Computed values

We ran PBEsol+D3(BJ) on a (110)-oriented surface of GaAsO4 (space group C222_1, #20) (5.0 Å film) and found that its ionization potential is 8.24 eV. When a (010)-oriented surface of BiAgSrSe3 (space group P2_1/m, #11) (10.4 Å film) is calculated with r2SCAN, the ionization potential is 5.59 eV. We ran r2SCAN+D4 on a (11-20)-oriented surface of Hg3S2Se (space group P3m1, #156) (8.4 Å film) (remark: doubtful: the cells may differ in a second way, such as a distortion that only some of them made, so their differences needn't come from the stated change) and found that its ionization potential is 5.67 eV. When a two-dimensional structure of WFeO4Cl (space group P4/nmm, #129) (2 layers) is calculated with vdW-DF-cx (remark: not the ground state), the ionization potential is 7.28 eV.